Formula	Case	Theory	Remark	Result
NH2/H-terminated Si(100)-(2×1) (one of each per dimer, all NH2 on the same side of the dimer row)	MoOCl4 adsorbed, 1.18 nm² supercell	r2SCAN+rVV10	an electron probably moves on adsorption	shortest distance from the molecule's Mo to the surface's N 2.46 Å; shortest distance from the molecule's Cl to the surface's H 2.46 Å; elongation of the molecule's most stretched Mo-Cl bond on adsorption 5 %
non-crystalline HfO2 with 6.7 surface OH groups per square nanometer	reaction MoCl5 → MoCl4* + Cl* at a full inhibitor layer of acetylacetone (enol) (bound by Hacac + OH* → C5H7O2* + H2O; 3.3 per nm²), less one molecule per cell,, 1.19 nm² supercell	optB88-vdW//r2SCAN+rVV10	not checked against measurements; one patch of a glass that a learned potential made; the inhibitors move aside, over an unknown barrier; the top may be a constrained point on the way into the layer	transition-state energy (relative to the separated reactants) -0.57 eV; shift of the transition-state energy by the inhibitor (inhibited less uninhibited surface, each at its best site) 1.79 eV